Na3Sm2TmS6 [C2/m]
functional: HSE06 hybrid DFT
remark: 4f levels left out
calculated band gap: 3.2 eV

Au<sub>5</sub>Zn [Cmmm]
functional: r2SCAN meta-GGA
mean interband ε2 from 800 to 2500 nm: 28